First-principles data

* H-covered AlN(0001)-2×2 with N adatoms, neutral Sc atom on Al's site, 1.00 nm² cell: r²SCAN+rVV10 (remark: this method missed its lab check) segregation energy from the fifth atomic layer to the top atomic layer (a covered site) (negative if favourable) 0.33 eV, segregation energy from the fifth atomic layer to the top atomic layer (a site that bears an adatom) (negative if favourable) -1.13 eV, E_seg (atomic layer 5 → 3, negative if favorable) -0.95 eV
* H-covered AlN(0001)-2×2 with N adatoms, neutral Y atom on Al's site, slab area 1.00 nm² per cell: r²SCAN+rVV10 (remark: this method missed its lab check) segregation energy from the fifth atomic layer to the top atomic layer (a covered site) (negative if favourable) -0.12 eV, segregation energy from the fifth atomic layer to the top atomic layer (a site that bears an adatom) (negative if favourable) -2.31 eV, segregation energy from the fifth atomic layer to the third atomic layer (negative if favourable) -1.85 eV